| formula | space group | method | d(log moment)/d(log volume) | bulk modulus (K) [GPa] |
|---|---|---|---|---|
| cubic Cs4KHg3F12 | Im-3m, No. 229 | DFT (r2SCAN) | 0.12 | 44.0 |
| hexagonal Ta3Te2Se4 | P-6m2, No. 187 | r²SCAN+rVV10 | 0.87 | 30.6 |